{"compound": "a C dangling bond (backed by three Si, a C adatom over a second-layer C) with added H near the interface of SiO2 on the polar faces of 4H-SiC (model 2)", "system": "0.4 Å into the amorphous SiO2 from interface 1, the Si face, (0001), of 4H-SiC against SiO2", "method": "hybrid DFT (HSE06)", "remark": "one site in one model; a lower structure may be missing; the defect moves or rebonds away from this site; this method missed its lab check", "hydrogen binding energy (positive when bound, relative to the free atom) for a charge-conserving reaction at q = +1 [eV]": 2.09, "H binding energy E_B w.r.t. the free atom in the p-type limit (E_F at the VBM of 4H-SiC, positive means bound) [eV]": 3.60}
{"compound": "an N dangling bond (backed by three Ga) with added H near the interface of Al2O3 on GaN(0001)", "system": "1.2 Å into the GaN from interface 2, the N face, (000-1), of GaN against Al2O3", "method": "hybrid DFT (HSE06)", "remark": "one site in one model; a lower structure may be missing; not checked against measurements", "hydrogen binding energy (positive when bound, relative to the free atom) for a charge-conserving reaction at q = 0 [eV]": 4.81, "hydrogen binding energy referenced to the free atom (Fermi energy at the GaN valence-band maximum, positive if favourable) [eV]": 4.81, "binding energy with respect to free atomic hydrogen for a mid-gap Fermi level in GaN (positive means favourable) [eV]": 4.48, "energy cost of removing the bound H as a free atom with E_F at the conduction band edge of GaN [eV]": 2.88}
{"compound": "V_O with added H near the a-SiO2/a-InGaZnO4 interface", "system": "1.6 Å into the amorphous SiO2 from interface 1", "method": "HISS", "remark": "one site in one model; the passivant doesn't stay bonded at the defect; not checked against measurements", "hydrogen binding energy (positive when bound, relative to the free atom) for E_F at the bottom of the conduction band of amorphous InGaZnO4 [eV]": 2.14}
{"compound": "an O vacancy with added H near the interface of amorphous Al2O3 on amorphous InGaZnO4", "system": "5.1 Å into the amorphous Al2O3 from interface 2", "method": "DFT (r2SCAN)", "remark": "one site in one model; includes a wider rearrangement of the stack; a lower structure may be missing; the passivant doesn't stay bonded at the defect; not checked against measurements", "hydrogen binding energy (positive when bound, relative to the free atom) for a charge-conserving reaction at q = +2 [eV]": -0.43}
{"compound": "As on Ga's site with added H near the interface of Al2O3 on As-terminated In0.5Ga0.5As(001)", "system": "8.3 Å into the In0.5Ga0.5As from interface 1, the upper As-terminated (001) face of In0.5Ga0.5As against Al2O3", "method": "DFT (r2SCAN)", "remark": "one site in one model; not checked against measurements", "hydrogen binding energy (positive when bound, relative to the free atom) for a charge-conserving reaction at q = 0 [eV]": 1.83}
{"compound": "regular Si-Si bond with added H near the interface of Si4O5N2 on Si(001)", "system": "1.0 Å into the Si from interface 1", "method": "hybrid DFT (HSE06)", "remark": "one site in one model; the passivant doesn't stay bonded at the defect; not checked against measurements", "binding energy E_b with respect to a free H atom (E_F at the Si VBM, E_b > 0 if bound) [eV]": 2.52, "E_b vs. free H atom (E_F at Si midgap, positive if bound) [eV]": 1.96}
{"compound": "Si dangling bond (backed by two Si and one O) with added H near the interface of SiO2 on Si(001) (model 3)", "system": "0.8 Å into the Si from interface 2", "method": "DFT (r2SCAN)", "remark": "one site in one model; a lower structure may be missing; the same calculation in HSE06 missed its lab check", "hydrogen binding energy (positive when bound, relative to the free atom) for a charge-conserving reaction at q = 0 [eV]": 3.37, "binding energy E_b with respect to a free H atom (E_F at the Si VBM, E_b > 0 if bound) [eV]": 3.09, "E_b vs. free H atom (E_F at Si midgap, positive if bound) [eV]": 3.37, "E_b vs. free H atom (E_F = E_C of Si, positive if bound) [eV]": 3.37}
{"compound": "In-site Sn with added H close to the a-HfO2/a-In3GaZn2O8 interface", "system": "1.5 Å into the amorphous In3GaZn2O8 from interface 1", "method": "HISS", "remark": "one site in one model; not checked against measurements", "hydrogen binding energy (positive when bound, relative to the free atom) for a charge-conserving reaction at q = +1 [eV]": 2.50, "binding energy of H relative to a free H atom (positive if bound), Fermi level at the VBM of amorphous In3GaZn2O8 [eV]": 5.74, "H binding energy with E_F at midgap of a-In3GaZn2O8 (free-atom reference, positive = bound) [eV]": 4.15, "hydrogen binding energy (positive when bound, relative to the free atom) for E_F at the bottom of the conduction band of amorphous In3GaZn2O8 [eV]": 2.90}
{"compound": "complex of one indium vacancy and one added hydrogen atom near the boundary between an amorphous Al2O3 film and bixbyite-phase In2O3(001)", "system": "3.7 Å into the bixbyite In2O3 from interface 1", "method": "hybrid DFT (HSE06)", "remark": "one site in one model; not checked against measurements", "hydrogen binding energy (positive when bound, relative to the free atom) for a charge-conserving reaction at q = +1 [eV]": 5.40, "hydrogen binding energy (positive when bound, relative to the free atom) for a charge-conserving reaction at q = 0 [eV]": 4.45, "hydrogen binding energy (positive when bound, relative to the free atom) for a charge-conserving reaction at q = -1 [eV]": 5.40, "hydrogen binding energy (positive when bound, relative to the free atom) for a charge-conserving reaction at q = -2 [eV]": 5.66, "binding energy relative to an isolated H atom (positive when bound) with the Fermi level at the valence band maximum of bixbyite In2O3 [eV]": 6.02, "binding energy with respect to free atomic hydrogen for a mid-gap Fermi level in bixbyite-type In2O3 (positive means favourable) [eV]": 4.95}
{"compound": "Ga-site Si with added H close to the a-HfO2/a-InGaZnO4 interface", "system": "2.8 Å into the amorphous InGaZnO4 from interface 1", "method": "hybrid DFT (HSE06)", "remark": "one site in one model; includes a wider rearrangement of the stack; not checked against measurements", "binding energy of H relative to a free H atom (positive if bound), Fermi level at the VBM of amorphous InGaZnO4 [eV]": 5.58, "H binding energy with E_F at midgap of a-InGaZnO4 (free-atom reference, positive = bound) [eV]": 4.27, "hydrogen binding energy (positive when bound, relative to the free atom) for E_F at the bottom of the conduction band of amorphous InGaZnO4 [eV]": 2.96}
{"compound": "an O vacancy with added H near the interface of amorphous HfO2 on amorphous InGaZn4O7", "system": "6.7 Å into the amorphous InGaZn4O7 from interface 1", "method": "hybrid DFT (HSE06)", "remark": "one site in one model; not checked against measurements", "hydrogen binding energy (positive when bound, relative to the free atom) for a charge-conserving reaction at q = +1 [eV]": 3.54}
{"compound": "V_O with added H near the a-HfO2/a-InGa3Zn2O8 interface", "system": "5.8 Å into the amorphous HfO2 from interface 1", "method": "HISS", "remark": "one site in one model; a lower structure may be missing; the passivant doesn't stay bonded at the defect; not checked against measurements", "binding energy of H relative to a free H atom (positive if bound), Fermi level at the VBM of amorphous InGa3Zn2O8 [eV]": 6.37, "H binding energy with E_F at midgap of a-InGa3Zn2O8 (free-atom reference, positive = bound) [eV]": 4.47, "hydrogen binding energy (positive when bound, relative to the free atom) for E_F at the bottom of the conduction band of amorphous InGa3Zn2O8 [eV]": 2.56}
{"compound": "N dangling bond (backed by two Si) with added H near the interface of SiO2 on Si3N4", "system": "0.4 Å into the amorphous Si3N4 from interface 1", "method": "HISS", "remark": "one site in one model; a lower structure may be missing; not checked against measurements", "hydrogen binding energy (positive when bound, relative to the free atom) for a charge-conserving reaction at q = 0 [eV]": 5.07, "binding energy of H relative to a free H atom (positive if bound), Fermi level at the VBM of amorphous Si3N4 [eV]": 5.07, "H binding energy with E_F at midgap of a-Si3N4 (free-atom reference, positive = bound) [eV]": 3.76, "hydrogen binding energy (positive when bound, relative to the free atom) for E_F at the bottom of the conduction band of amorphous Si3N4 [eV]": 1.12}
{"compound": "V_O with added H near the a-Al2O3/a-In3GaZn2O8 interface", "system": "2.6 Å into the amorphous In3GaZn2O8 from interface 1", "method": "HISS", "remark": "one site in one model; the defect moves or rebonds away from this site; a lower structure may be missing; the passivant doesn't stay bonded at the defect; not checked against measurements", "hydrogen binding energy (positive when bound, relative to the free atom) for a charge-conserving reaction at q = +2 [eV]": 2.50}
{"compound": "Si₂N dangling-bond center near the Si(001)–Si3N4 interface after H addition", "system": "3.1 Å into the amorphous Si3N4 from interface 1", "method": "hybrid DFT (HSE06)", "remark": "one site in one model; a lower structure may be missing; not checked against measurements", "hydrogen binding energy (positive when bound, relative to the free atom) for a charge-conserving reaction at q = 0 [eV]": 4.70, "binding energy E_b with respect to a free H atom (E_F at the Si VBM, E_b > 0 if bound) [eV]": 4.61, "E_b vs. free H atom (E_F at Si midgap, positive if bound) [eV]": 4.05, "E_b vs. free H atom (E_F = E_C of Si, positive if bound) [eV]": 3.49}
{"compound": "a Ge dangling bond (backed by three Ge) with added H near the interface of HfO2 on Ge(001)", "system": "0.4 Å into the Ge from interface 1, the upper (001) face of Ge against HfO2", "method": "DFT (r2SCAN)", "remark": "one site in one model; a lower structure may be missing; not checked against measurements", "hydrogen binding energy (positive when bound, relative to the free atom) for a charge-conserving reaction at q = 0 [eV]": 2.82, "binding energy E_b with respect to a free H atom (E_F at the Ge VBM, E_b > 0 if bound) [eV]": 2.74, "E_b vs. free H atom (E_F at Ge midgap, positive if bound) [eV]": 2.61, "E_b vs. free H atom (E_F = E_C of Ge, positive if bound) [eV]": 2.48}
{"compound": "V_O with added H near the a-HfO2/a-In2O3 interface", "system": "2.4 Å into the amorphous In2O3 from interface 1", "method": "HISS", "remark": "one site in one model; a lower structure may be missing; the passivant doesn't stay bonded at the defect; includes a wider rearrangement of the stack; not checked against measurements", "binding energy of H relative to a free H atom (positive if bound), Fermi level at the VBM of amorphous In2O3 [eV]": 5.64, "H binding energy with E_F at midgap of a-In2O3 (free-atom reference, positive = bound) [eV]": 4.16, "hydrogen binding energy (positive when bound, relative to the free atom) for E_F at the bottom of the conduction band of amorphous In2O3 [eV]": 2.68}
{"compound": "SiO2 on biaxially strained Si0.75Ge0.25(110) (in-plane lattice constant of Si)", "system": "Si dangling bond (backed by three Si, a centre of the Pb family) with added H near the interface, 1.0 Å into the Si0.75Ge0.25 from interface 1", "method": "DFT (r2SCAN)", "remark": "one site in one model; a lower structure may be missing; the same calculation in HSE06 missed its lab check", "hydrogen binding energy (positive when bound, relative to the free atom) for a charge-conserving reaction at q = 0 [eV]": 3.44, "hydrogen binding energy referenced to the free atom (Fermi energy at the Si0.75Ge0.25 valence-band maximum, positive if favourable) [eV]": 3.44, "binding energy with respect to free atomic hydrogen for a mid-gap Fermi level in Si0.75Ge0.25 (positive means favourable) [eV]": 3.44, "energy cost of removing the bound H as a free atom with E_F at the conduction band edge of Si0.75Ge0.25 [eV]": 3.30}
{"compound": "N_Si–H complex near the Si(001)/Al2O3 interface", "system": "3.5 Å into the Si from interface 1, the upper (001) face of Si against Al2O3", "method": "HISS", "remark": "one site in one model; includes a wider rearrangement of the stack; the passivant doesn't stay bonded at the defect; not checked against measurements", "binding energy E_b with respect to a free H atom (E_F at the Si VBM, E_b > 0 if bound) [eV]": 2.43}
{"compound": "O vacancy with added H near the interface of SiO2 on the polar faces of GaN", "system": "0.7 Å into the amorphous SiO2 from interface 1, the Ga face, (0001), of GaN against SiO2", "method": "HISS", "remark": "one site in one model; the passivant doesn't stay bonded at the defect; not checked against measurements", "hydrogen binding energy referenced to the free atom (Fermi energy at the GaN valence-band maximum, positive if favourable) [eV]": 4.20}
{"compound": "O dangling bond (back-bonded to two Al atoms) with added H near the amorphous Al2O3/monolayer MoS2 interface", "system": "1.2 Å into the amorphous Al2O3 from interface 1", "method": "HISS", "remark": "one site in one model; the defect moves or rebonds away from this site; includes a wider rearrangement of the stack; its depth differs with its charge; a lower structure may be missing; not checked against measurements", "binding energy (positive if bound) relative to a free H atom (Fermi level at the VBM of monolayer MoS2) [eV]": 4.31}
{"compound": "Ga-site Sn with added H close to the a-Al2O3/a-InGa3Zn2O8 interface", "system": "0.7 Å into the amorphous InGa3Zn2O8 from interface 1", "method": "DFT (r2SCAN)", "remark": "one site in one model; an unsure charge correction; not checked against measurements", "binding energy of H relative to a free H atom (positive if bound), Fermi level at the VBM of amorphous InGa3Zn2O8 [eV]": 4.65, "H binding energy with E_F at midgap of a-InGa3Zn2O8 (free-atom reference, positive = bound) [eV]": 3.79}
{"compound": "O vacancy with added H near the interface of amorphous HfO2 on monolayer WSe2", "system": "2.0 Å into the amorphous HfO2 from interface 1", "method": "r2SCAN+rVV10", "remark": "one site in one model; the defect moves or rebonds away from this site; includes a wider rearrangement of the stack; a lower structure may be missing; not checked against measurements", "binding energy (positive if bound) relative to a free H atom (Fermi level at mid-gap of monolayer WSe2) [eV]": 2.87, "binding energy (positive if bound) relative to a free H atom (Fermi level at the CBM of monolayer WSe2) [eV]": 3.58}
{"compound": "O dangling bond (back-bonded to two Hf atoms) with added H near the amorphous HfO2/monolayer WS2 interface", "system": "1.2 Å into the amorphous HfO2 from interface 1", "method": "HISS", "remark": "one site in one model; a lower structure may be missing; not checked against measurements", "hydrogen binding energy (positive when bound, relative to the free atom) for a charge-conserving reaction at q = 0 [eV]": 5.11, "binding energy (positive if bound) relative to a free H atom (Fermi level at the VBM of monolayer WS2) [eV]": 5.11, "binding energy (positive if bound) relative to a free H atom (Fermi level at mid-gap of monolayer WS2) [eV]": 4.19, "binding energy (positive if bound) relative to a free H atom (Fermi level at the CBM of monolayer WS2) [eV]": 3.11}
{"compound": "Si dangling bond (backed by two Si and one Ge) with added H near the interface of HfO2/SiO2 on Si0.5Ge0.5(001) strained to Si", "system": "0.6 Å into the Si0.5Ge0.5 from interface 1, the upper (001) face of Si0.5Ge0.5 against SiO2", "method": "hybrid DFT (HSE06)", "remark": "one site in one model; a lower structure may be missing; this method missed its lab check", "hydrogen binding energy (positive when bound, relative to the free atom) for a charge-conserving reaction at q = 0 [eV]": 3.46, "hydrogen binding energy referenced to the free atom (Fermi energy at the Si0.5Ge0.5 valence-band maximum, positive if favourable) [eV]": 3.46, "binding energy with respect to free atomic hydrogen for a mid-gap Fermi level in Si0.5Ge0.5 (positive means favourable) [eV]": 3.39, "energy cost of removing the bound H as a free atom with E_F at the conduction band edge of Si0.5Ge0.5 [eV]": 3.02}
{"compound": "trivalent germanium defect (bonded to two Ge and one O) capped with H near the (001) Ge/SiO2 interface", "system": "0.6 Å into the Ge from interface 1", "method": "hybrid DFT (HSE06)", "remark": "one site in one model; a lower structure may be missing; not checked against measurements", "hydrogen binding energy (positive when bound, relative to the free atom) for a charge-conserving reaction at q = 0 [eV]": 3.13, "binding energy E_b with respect to a free H atom (E_F at the Ge VBM, E_b > 0 if bound) [eV]": 3.00, "E_b vs. free H atom (E_F at Ge midgap, positive if bound) [eV]": 2.83, "E_b vs. free H atom (E_F = E_C of Ge, positive if bound) [eV]": 2.50}
{"compound": "O dangling bond (backed by one Ge) with added H near the interface of GeO2 on Ge(001) (model 2)", "system": "4.3 Å into the amorphous GeO2 from interface 2", "method": "DFT (r2SCAN)", "remark": "one site in one model; a lower structure may be missing; includes a wider rearrangement of the stack; not checked against measurements", "binding energy E_b with respect to a free H atom (E_F at the Ge VBM, E_b > 0 if bound) [eV]": 4.07, "E_b vs. free H atom (E_F at Ge midgap, positive if bound) [eV]": 3.94, "E_b vs. free H atom (E_F = E_C of Ge, positive if bound) [eV]": 3.81}
{"compound": "N on Si's site with added H near the interface of HfO2/SiO2 on Si0.75Ge0.25(001) strained to Si", "system": "2.7 Å into the Si0.75Ge0.25 from interface 1, the upper (001) face of Si0.75Ge0.25 against SiO2", "method": "hybrid DFT (HSE06)", "remark": "one site in one model; not checked against measurements", "hydrogen binding energy (positive when bound, relative to the free atom) for a charge-conserving reaction at q = 0 [eV]": 3.10, "hydrogen binding energy referenced to the free atom (Fermi energy at the Si0.75Ge0.25 valence-band maximum, positive if favourable) [eV]": 3.10, "binding energy with respect to free atomic hydrogen for a mid-gap Fermi level in Si0.75Ge0.25 (positive means favourable) [eV]": 3.10, "energy cost of removing the bound H as a free atom with E_F at the conduction band edge of Si0.75Ge0.25 [eV]": 2.73}